First-principles data

r2SCAN+rVV10 run on amorphous WO3, reaction W-O + HF → W-F + H-O of one molecule with one W-O bond, at one 1.69 Å bond picked as typical, with the attacked W bonded to 6 O, and the leaving O to 1 W (remark: a learned potential made the glass; its cells are open ones, with large voids) finished: ΔZPE of the pre-reaction complex (vs. free molecule + bare glass) = 0.06 eV
r2SCAN+rVV10 run on amorphous Si40O70 (SiOₓ, x = 1.75), reaction Si-O + HBr → Si-Br + H-O of one molecule with one Si-O bond, single bond of length 1.65 Å chosen for a low saddle-point energy, nearest neighbours 3 O and 1 Si for the attacked Si and 2 Si for the leaving O, angle at the latter 135° (remark: the glass is a bond-switching model) finished: ΔZPE of the pre-reaction complex (vs. free molecule + bare glass) = 0.05 eV, zero-point contribution to the energy of reaction (referenced to the isolated molecule and pristine glass) = 0.15 eV
r2SCAN+rVV10 run on amorphous GeS2, reaction Ge-S + NH3 → Ge-NH2 + H-S of one molecule with one Ge-S bond, at one 2.15 Å bond picked for a low transition state, with the attacked Ge bonded to 3 S, and the leaving S to 2 Ge at an angle of 105° to the bond (remark: a learned potential made the glass) finished: ΔZPE of the pre-reaction complex (vs. free molecule + bare glass) = 0.12 eV
r2SCAN+rVV10 run on B/P co-doped amorphous silica (3 B and 2 P per 14 Si, Si28B6P4O75 supercell), reaction P-O + H2S → P-SH + H-O of one molecule with one P-O bond, d(P–O) = 1.57 Å, site selected for a low-lying TS and product, P attacked (4 O neighbours), O leaving (1 P + 1 Si, at 151° to the bond) (remark: the glass is a bond-switching model) finished: ΔZPE of the pre-reaction complex (vs. free molecule + bare glass) = 0.07 eV, zero-point contribution to the energy of reaction (referenced to the isolated molecule and pristine glass) = 0.15 eV
r2SCAN+rVV10 run on glassy Si4O5N2, reaction Si-N + HCl → Si-Cl + H-N of one molecule with one Si-N bond, one reaction site picked for a low-lying product, bond length 1.84 Å, first shell of the attacked Si: 3 O and 1 N, of the leaving N: 3 Si at 110° and 142° to the bond (remark: a learned potential made the glass) finished: ΔZPE of the pre-reaction complex (vs. free molecule + bare glass) = 0.09 eV, ΔE_ZPE at the TS (vs. free gas + empty glass) = 0.05 eV, zero-point contribution to the energy of reaction (referenced to the isolated molecule and pristine glass) = 0.19 eV